tetragonal TiNbCN [P4/mmm]
functional: DFT-PBEsol
formation energy per atom: -1.24 eV per atom